First-principles data

formula  space group  system  theory  remark  result
YIr2Si2  I4/mmm  at 9 GPa  r²SCAN  -  N(E) within ~0.2 eV of E_F 0.309 states/eV per atom
antimony(III) telluride  C2/c, #15  -  PBE+D3(BJ)  -  N(E) within ~0.2 eV of E_F 0.374 states/eV per atom; energy relative to the Pnma phase 57.63 meV/atom
heazlewoodite (trinickel disulfide)  -  +3% (0001) biaxial strain  r²SCAN  -  N(E) within ~0.2 eV of E_F 0.424 states/eV per atom; E_strained − E_unstrained 20.20 meV/atom; half-trace of the in-plane stress tensor (compression negative) 7.660 GPa
ordered PtGe0.5Si0.5  P4/mmm, #123  in the Ru2GeSi lattice  GGA-PBEsol  -  N(E) within ~0.2 eV of E_F 0.311 states/eV per atom
titanium monosilicide  Cmmm, #65  input structure: Cmmm, No. 65  GGA-PBE  -  N(E) within ~0.2 eV of E_F 0.548 states/eV per atom
TaMoS2Se2  P-6m2, #187  -1% (0001) biaxial strain  RPBE  -  N(E) within ~0.2 eV of E_F 0.462 states/eV per atom
CaTl2C2  P-3m1  -  LDA  doubtful  N(E) within ~0.2 eV of E_F 0.033 states/eV per atom
TaNbNi2Al4  Cm, #8  under 10 GPa  LAK  -  N(E) within ~0.2 eV of E_F 0.702 states/eV per atom
HfCoNiSi2  I-4m2  -1% uniaxial strain along [110]  GGA-PBEsol  -  N(E) within ~0.2 eV of E_F 0.733 states/eV per atom; E_strained − E_unstrained 0.827 meV/atom; axial stress under uniaxial loading (tensile positive) -1.997 GPa
PtPdSnSi  Pmc2_1, #26  in the PtPdGeSi lattice  GGA-PBEsol  -  N(E) within ~0.2 eV of E_F 0.204 states/eV per atom
TiCoNi2Al2  P3m1, #156  +3% biaxial (0001) strain at constant perpendicular cell length  LDA (VWN)  -  N(E) within ~0.2 eV of E_F 0.847 states/eV per atom
NaCr2S4  P2/m, #10  -  GGA-PBEsol  -  N(E) within ~0.2 eV of E_F 0.726 states/eV per atom; degree of spin polarisation around E_F 97.81 %; maximum site-projected spin moment 2.405 μ_B
Ti2InN MAX phase  -  -  LDA  -  N(E) within ~0.2 eV of E_F 0.541 states/eV per atom
CuCo2BiO4  C2/m, #12  -  PBE+U  doubtful  N(E) within ~0.2 eV of E_F 0.262 states/eV per atom
ordered MnTe0.75Se0.25  Pm-3m, #221  in the Ca4Te3Se lattice  GGA-PBE  -  N(E) within ~0.2 eV of E_F 0.165 states/eV per atom; degree of spin polarisation around E_F 77.42 %; maximum site-projected spin moment 4.454 μ_B
rock-salt holmium arsenide  -  -  GGA-PBEsol  -  N(E) within ~0.2 eV of E_F 8.614 states/eV per atom; mean Fermi speed 0.300 10⁵ m/s; degree of spin polarisation around E_F -97.27 %; maximum site-projected spin moment 3.719 μ_B
MgLuIn3Ga3  P-4m2, #115  -  GGA-PBEsol  -  N(E) within ~0.2 eV of E_F 0.440 states/eV per atom
tetracobalt nitride  Pm-3m, #221  -  GGA-PBE  -  N(E) within ~0.2 eV of E_F 1.351 states/eV per atom; degree of spin polarisation around E_F -80.83 %; G_Hill 96.53 GPa; modulus of elasticity (Hill average) 253.1 GPa; C11 398.2 GPa; C12 135.4 GPa
ZrTi2Zn2Sn2  Fmmm  -2% biaxial strain in the (010) plane  LDA  doubtful: the average over energy may be far from the value at the Fermi level itself, and can even change the other way  N(E) within ~0.2 eV of E_F 0.679 states/eV per atom
LiCd2  P6/mmm  -  GGA-PBEsol  -  N(E) within ~0.2 eV of E_F 0.289 states/eV per atom; mean Fermi speed 10.41 10⁵ m/s
NbNBr  Pmn2_1, #31  -  LDA  -  N(E) within ~0.2 eV of E_F 0.461 states/eV per atom
SrHf5  P2/m, #10  uniaxial strain ε = +2.25% along [010]  r²SCAN  -  N(E) within ~0.2 eV of E_F 1.131 states/eV per atom; E_strained − E_unstrained 4.224 meV/atom; axial stress under uniaxial loading (tensile positive) 2.528 GPa
Ni3Ga2Sn2  Cm, #8  -  LDA  -  N(E) within ~0.2 eV of E_F 0.479 states/eV per atom
CuSn3O4  P4mm, #99  +1% (001) biaxial strain  optB88-vdW  -  N(E) within ~0.2 eV of E_F 0.211 states/eV per atom
Sr2TiVO6  P4/mmm, #123  applied [100]–[001] shear of +1.5%  r²SCAN  -  N(E) within ~0.2 eV of E_F 0.182 states/eV per atom; degree of spin polarisation around E_F 99.47 %; maximum site-projected spin moment 0.982 μ_B; E_strained − E_unstrained 0.999 meV/atom; τ_shear 1.831 GPa
RuNi3GeSi3  R3, #146  -  r²SCAN  -  N(E) within ~0.2 eV of E_F 0.333 states/eV per atom
CuS  F-43m  -  r2SCAN+D3(BJ)  -  N(E) within ~0.2 eV of E_F 0.781 states/eV per atom; mean Fermi speed 5.156 10⁵ m/s; energy relative to the P63/mmc phase 20.58 meV/atom
Sb4Bi3Br3  C2/m, #12  under 4 GPa  r²SCAN  doubtful  N(E) within ~0.2 eV of E_F 0.329 states/eV per atom
Nb2CN  P4/mmm, #123  +1% (001) biaxial strain  SCAN  -  N(E) within ~0.2 eV of E_F 0.444 states/eV per atom; mean Fermi speed 7.994 10⁵ m/s; half-trace of the in-plane stress tensor (compression negative) 6.449 GPa
TiVO4  Cmmm, #65  -2.4% (100) biaxial strain  GGA-PBEsol  -  N(E) within ~0.2 eV of E_F 0.433 states/eV per atom; degree of spin polarisation around E_F 91.79 %; maximum site-projected spin moment 0.706 μ_B; E_strained − E_unstrained 23.61 meV/atom; half-trace of the in-plane stress tensor (compression negative) -16.39 GPa
rammelsbergite (nickel diarsenide)  -  +0.8% (001) biaxial strain  r²SCAN  -  N(E) within ~0.2 eV of E_F 0.365 states/eV per atom; E_strained − E_unstrained 1.264 meV/atom; half-trace of the in-plane stress tensor (compression negative) 1.656 GPa
TaNb2N3  P-6m2, #187  +2.25% (0001) biaxial strain  LDA  -  N(E) within ~0.2 eV of E_F 0.118 states/eV per atom; E_strained − E_unstrained 25.93 meV/atom; half-trace of the in-plane stress tensor (compression negative) 16.89 GPa